| compound | space group | functional | net magnetic moment [μB/atom] |
|---|---|---|---|
| LaYIn | P63/mmc, no. 194 | r2SCAN meta-GGA | 0.33 |
| Y3Sc5 | P4/mmm, no. 123 | r2SCAN meta-GGA | 0.04 |
| Pd8PtCu2 | C2/m, no. 12 | r2SCAN meta-GGA | 0.14 |
| Mn2Pd4InSb | R-3m | r2SCAN meta-GGA | 1.11 |